S$_{5}$Th$_{4}$V in R$\bar{3}$m by DFT-r2SCAN => bulk modulus 110 GPa
α-quartz-type GaAsO4 in P3121 by DFT-r2SCAN => magnetic moment 0.00 μB/atom
BaMnO$_{6}$Tc$_{2}$ in P4$_{2}$mc by r2SCAN+U => largest atomic moment 4.30 μB, magnetisation 0.00 T, lead of parallel spins over the best other order -187.9 meV per magnetic atom
BBe$_{2}$FO$_{3}$ in R$\bar{3}$c by DFT-r2SCAN => calculated band gap 6.87 eV
CsInSe2 in I4/mcm by DFT-HSE06 => calculated least direct gap 2.70 eV
Pd6In2B in I4/mmm by DFT-r2SCAN => formation energy -0.46 eV/atom
CoScAlO4 in Imma by r2SCAN+U => formation energy -2.94 eV/atom
CoMn$_{2}$O$_{4}$ in I4$_{1}$/amd by r2SCAN+U => density 5.07 g/cm³, energy above competing phases -34 meV/atom